Computed values

* Cl at the Σ7 (111) twist grain boundary in fcc Cu, one solute atom per 1.16 nm²: RPBE (remark: only its sign in r2SCAN was checked against measurements) Δ(2γ_int) per solute atom in the Rice-Wang model, solute at its most stable site on either fracture surface (negative = embrittling) -2.93 eV
* S substituting for W at the coincidence interface of tetragonal WSi2(110) with Si-terminated 3C-SiC(111), Γ = 1/0.71 atoms/nm², 4:9 interface supercell, twisted by 0.2°, SiC lattice strained -1.7% and -2.5%: r2SCAN (remark: this method missed its lab check; an idealized interface, with no sites tried inside the SiC; includes a transfer of charge that parted faces wouldn't have) solute-induced change in the work of separation per solute atom in the Rice-Wang model, solute on the SiC side after fracture (negative = embrittling) -2.88 eV, change in ideal work of separation per unit area on solute segregation, solute remaining on the SiC surface -0.65 J m⁻²
* Cl substituting for Ru at the Σ3 (111)[1-10] symmetric tilt grain boundary in RuAl with the CsCl structure, 1 solute atom per 0.62 nm²: r2SCAN (remark: not checked against measurements; the fracture surfaces are metastable) Δ(2γ_int) per solute atom in the Rice-Wang model, solute at its most stable site on either fracture surface (negative = embrittling) -5.41 eV, change in work of separation per unit area (solute at its most stable site on either fracture surface) -1.41 J m⁻², fracture-surface segregation energy, lowest over the sites of both surfaces, relative to substitutional solute in bulk RuAl (negative = attractive) -6.30 eV
* hcp Ru (11-21)[1-100] symmetric tilt grain boundary containing O, 1 solute atom per 0.84 nm²: PBEsol (remark: only its sign in r2SCAN was checked against measurements) Rice-Wang strengthening energy per solute atom (positive = strengthening, negative = embrittling), solute left at its as-cleaved site -3.81 eV
* Cl substituting for Mo at the (211) twin boundary in C11b MoSi2, 1 solute atom per 0.85 nm²: PBEsol (remark: not checked against measurements) Δ(2γ_int) per solute atom in the Rice-Wang model, solute at its most stable site on either fracture surface (negative = embrittling) -4.70 eV
* Zn_Al substitutional defect at the (112) symmetric [1-10]-tilt grain boundary in θ-CuAl2, 1 solute atom per 0.83 nm²: r2SCAN (remark: not checked against measurements; the fracture surfaces are metastable) Rice-Wang strengthening energy per solute atom (positive = strengthening, negative = embrittling), solute left at its as-cleaved site -0.08 eV, solute-induced change in work of separation, without solute migration to a more stable surface site -0.02 J m⁻², E(solute at its as-cleaved free-surface site) − E(solute substituted in bulk CuAl2) -0.40 eV
* B segregant at the N-terminated Mo(110)/WC-type TaN(0001) coincidence interface, Γ = 1/1.05 atoms/nm², 15:14 interface supercell, twisted by 0.4°, TaN lattice strained 1.4% and -0.7%: PBEsol (remark: the same calculation in r2SCAN missed its lab check; an idealized interface, with no sites tried inside the TaN; the fracture surfaces are metastable) solute-induced change in the work of separation per solute atom in the Rice-Wang model, solute on the TaN side after fracture (negative = embrittling) -1.53 eV
* Cl at the Σ13 (510)[001] symmetric tilt grain boundary in bcc Mo, one solute atom per 0.76 nm²: r2SCAN (remark: only its sign was checked against measurements) Δ(2γ_int) per solute atom in the Rice-Wang model, solute at its most stable site on either fracture surface (negative = embrittling) -4.04 eV, change in work of separation per unit area (solute at its most stable site on either fracture surface) -0.85 J m⁻²
* Al3Sc (L12, Cu3Au structure type), Σ5 (210)[001] symmetric tilt GB, Ag on Sc site, 1 solute atom per 1.12 nm²: PBEsol (remark: not checked against measurements) Rice-Wang strengthening energy per solute atom (positive = strengthening, negative = embrittling), solute left at its as-cleaved site 0.04 eV
* Cu at the coincidence boundary between Mo (001) and TiN (001), Γ = 1/0.79 atoms/nm², 8:9 interface supercell, twisted by 45°, TiN lattice strained -0.7% and -0.7%: RPBE (remark: the same calculation in r2SCAN missed its lab check; an idealized interface, with no sites tried inside the TiN) solute-induced change in the work of separation per solute atom in the Rice-Wang model, solute on the TiN side after fracture (negative = embrittling) 2.86 eV
* Si at the coincidence boundary between Ru (0001) and trigonal α-quartz SiO2 (0001) terminated by O, Γ = 1/0.82 atoms/nm², 13:4 interface supercell, twisted by 13.9°, SiO2 lattice strained -0.9% and -0.9%: RPBE (remark: the same calculation in r2SCAN missed its lab check; an idealized interface, with no sites tried inside the SiO2; a lower, rearranged form isn't counted; the fracture surfaces are metastable; the bare oxygen-rich face may have a lower form) Rice-Wang change in work of separation per solute atom, solute on the Ru fracture surface (negative if embrittling) 0.49 eV
* Tl segregated at the Σ5 (310)[001] symmetric tilt grain boundary in fcc Au, 1 solute atom per 0.54 nm²: RPBE (remark: only its sign in r2SCAN was checked against measurements) Δ(2γ_int) per solute atom in the Rice-Wang model, solute at its most stable site on either fracture surface (negative = embrittling) -0.58 eV
* interstitial O at the coincidence interface of B20 CoSi(001) with Ru(0001), one impurity atom per 0.96 nm², near-coincidence match of 5:15 surface cells, in-plane rotation 11.6°, misfit accommodated by straining the ruthenium 2.5% and -1.4%: r2SCAN (remark: this method missed its lab check; an idealized interface, with no sites tried inside the Ru; may not be fully relaxed; the host has moments that may be an artifact; the interface was relaxed in a higher electronic state; the conductor would break within itself first) solute-induced change in the work of separation per solute atom in the Rice-Wang model, solute on the CoSi side after fracture (negative = embrittling) -2.26 eV, change in ideal work of separation per unit area on solute segregation, solute remaining on the CoSi surface -0.38 J m⁻²
* Ti substituting for Al at the Σ3 (111)[1-10] symmetric tilt grain boundary in CsCl-type IrAl, one solute atom per 0.62 nm²: RPBE (remark: not checked against measurements; the fracture surfaces are metastable) Δ(2γ_int) per solute atom in the Rice-Wang model, solute at its most stable site on either fracture surface (negative = embrittling) 0.16 eV
* P_Al substitutional defect at the Σ7 (321)[-111] symmetric tilt GB in NiAl (CsCl type), 1 solute atom per 0.92 nm²: PBEsol (remark: not checked against measurements) Δ(2γ_int) per solute atom in the Rice-Wang model, solute at its most stable site on either fracture surface (negative = embrittling) -0.59 eV
* B at the coincidence interface of Ru(0001) with Al-terminated α-Al2O3(0001), Γ = 1/0.76 atoms/nm², 3:1 interface supercell, twisted by 30°, Al2O3 lattice strained -1.6% and -1.6%: r2SCAN (remark: this method missed its lab check; an idealized interface, with no sites tried inside the Al2O3; the cell's two interfaces act on each other across the thin layer; a lower structure may exist) Rice-Wang change in work of separation per solute atom, solute on the Ru fracture surface (negative if embrittling) -0.84 eV, solute-induced change in work of separation, with the solute on the Ru side after fracture -0.18 J m⁻²
* Cl substituting for Al at the Σ3 (112)[1-10] symmetric tilt grain boundary in RhAl with the CsCl structure, 1 solute atom per 0.87 nm²: PBEsol (remark: not checked against measurements) Δ(2γ_int) per solute atom in the Rice-Wang model, solute at its most stable site on either fracture surface (negative = embrittling) -3.48 eV
* F at the coincidence interface of W(001) with TiN(001), one solute atom per 0.80 nm², matched at 8:9 surface cells, rotated by 45°, TiN strained by -0.2% and -0.2%: RPBE (remark: the same calculation in r2SCAN missed its lab check; an idealized interface, with no sites tried inside the TiN) solute-induced change in the work of separation per solute atom in the Rice-Wang model, solute on the TiN side after fracture (negative = embrittling) -1.84 eV
* chlorine substituted for scandium at the coincidence-site-lattice (CSL) interface of Al3Sc(111) and Ru(0001), one impurity atom per 0.87 nm², near-coincidence match of 3:13 surface cells, in-plane rotation 16.1°, misfit accommodated by straining the ruthenium 2.7% and 2.7%: RPBE (remark: the same calculation in r2SCAN missed its lab check; an idealized interface, with no sites tried inside the Ru; the conductor would break within itself first) solute-induced change in the work of separation per solute atom in the Rice-Wang model, solute on the Al3Sc side after fracture (negative = embrittling) -1.76 eV
* Mg-doped Σ3 (112)[1-10] symmetric tilt grain boundary of fcc Rh, 1 solute atom per 0.71 nm²: PBEsol (remark: only its sign in r2SCAN was checked against measurements) Δ(2γ_int) per solute atom in the Rice-Wang model, solute at its most stable site on either fracture surface (negative = embrittling) -0.95 eV
* manganese substituted for silicon at the Σ11 (113)[1-10] symmetrical tilt grain boundary in fluorite-structured CoSi2, 1 solute atom per 0.94 nm²: RPBE (remark: not checked against measurements; the fracture surfaces are metastable) Δ(2γ_int) per solute atom in the Rice-Wang model, solute at its most stable site on either fracture surface (negative = embrittling) -0.81 eV
* Ta at the coincidence interface of Ru(0001) with N-terminated TiN(111), one solute atom per 1.01 nm², matched at 16:13 surface cells, rotated by 13.9°, TiN strained by 0.3% and 0.3%: PBEsol (remark: the same calculation in r2SCAN missed its lab check; an idealized interface, with no sites tried inside the TiN) solute-induced change in the work of separation per solute atom in the Rice-Wang model, solute on the TiN side after fracture (negative = embrittling) -0.27 eV
* interstitial N segregated to the RuAl(110)/3C-SiC(111) interface with Si termination of the SiC, Γ = 1/1.64 atoms/nm², 13:20 interface supercell, twisted by 16.1°, SiC lattice strained 0.8% and -1.3%: PBEsol (remark: the same calculation in r2SCAN missed its lab check; an idealized interface, with no sites tried inside the SiC) solute-induced change in the work of separation per solute atom in the Rice-Wang model, solute on the RuAl side after fracture (negative = embrittling) -0.21 eV
* Cl at the coincidence interface between Rh(111) and bcc Ta(110), one impurity atom per 0.75 nm², near-coincidence match of 6:5 surface cells, in-plane rotation 19.5°, misfit accommodated by straining the tantalum -0.4% and -2.4%: PBEsol (remark: the same calculation in r2SCAN missed its lab check; an idealized interface, with no sites tried inside the Ta; the conductor would break within itself first) Rice-Wang change in work of separation per solute atom, solute on the Ta fracture surface (negative if embrittling) -5.06 eV